compound	symmetry	method	enthalpy of formation [eV per atom]
Mg1 Sb2 Sc6	P-62m	r²SCAN	-0.51
Ge2 Rb1 Sr1	Cmcm	r²SCAN	-0.46